DFT results

[r2SCAN] chalcopyrite silver gallium selenide, Rh-for-Ga substitution, 1 of 10 replaced: a = 5.985 Å, c-axis lattice parameter = 11.07 Å, average nearest-neighbor distance at the 4-coordinate dopant site = 2.397 Å, change in average atomic volume = -0.321 %
[r2SCAN+D3(BJ)] Zr2SnPtSe8 (P3m1): a = 3.773 Å, c-axis lattice parameter = 23.97 Å
[r2SCAN] TiNb3Hf3C7 (Cm): a = 5.552 Å, cell parameter along the b axis = 3.205 Å, c-axis lattice parameter = 18.36 Å
[r2SCAN] Ca2Pt3NiSi4 (P-4m2): a = 4.131 Å, c-axis lattice parameter = 9.895 Å
[PBEsol] FeCo2Si (P4/mmm): a = 3.884 Å, c-axis lattice parameter = 2.839 Å
[r2SCAN] Ga4PtIr3Sr2 (P-4m2): a = 4.302 Å, c-axis lattice parameter = 10.31 Å
[r2SCAN] Zr4HfN5 (I4/mmm), Ti-for-Zr substitution (site 1 of 2), 12.5% Ti-doped: a = 3.212 Å, c-axis lattice parameter = 22.77 Å, average nearest-neighbor distance at the 6-coordinate dopant site = 2.259 Å, change in average atomic volume = -1.746 %
[r2SCAN] CuAgK2Te2 (P-6m2), Ra-for-K substitution, 1 of 8 replaced: a = 4.676 Å, c-axis lattice parameter = 9.804 Å, average nearest-neighbor distance at the 12-coordinate dopant site = 3.647 Å, change in average atomic volume = 1.629 %